| Formula | Space group | Case | Theory | Remark | Ionisation energy [eV] | expt. |
|---|---|---|---|---|---|---|
| TeSe2 | - | atomically thin sheet | DFT (r2SCAN) | - | 5.8 | - |
| monoclinic ZrPt4S5Se5 | Cm | atomically thin sheet, 2 layers | r2SCAN+D3(BJ)-ATM | doubtful | 5.8 | - |
| monoclinic CdZn3S2Se2 | Cm | (010) face, 5.9 Å film | hybrid DFT (HSE06) | - | 6.4 | - |
| monoclinic Ba4Bi2S | C2/m | (110) face, 8.9 Å film | WC | - | 2.9 | - |
| β1-potassium hexafluorouranate(IV) | - | (10-10) face, 5.7 Å film | DFT (r2SCAN) | - | 3.3 | - |
| rhombohedral Cs5CuSb2 | R-3m | (11-20) face, 9.5 Å film | DFT (LDA) | - | 2.4 | - |
| orthorhombic zinc monoxide (ZnO) | Pbca | (100) face, 8.2 Å film | DFT (PBEsol) | - | 5.6 | ZnO (P63mc): ionisation energy 7.82 eV (photoemission threshold) |
| CaMnRhP2 | I-4m2 | (100) surface, 3.9 Å film | DFT (r2SCAN) | - | 3.4 | - |